| Compound | System | Method | Longest Al-N bond length within the adsorbate [Å] | Longest C-N bond length within the adsorbate [Å] |
|---|---|---|---|---|
| Al(CH3CH(CH2)CH3)(iPr-amd) adsorbed on Al/Co-terminated CoAl(110) | iPr-amd: N,N'-diisopropylacetamidinate | rev-vdW-DF2 | 2.06 | 1.49 |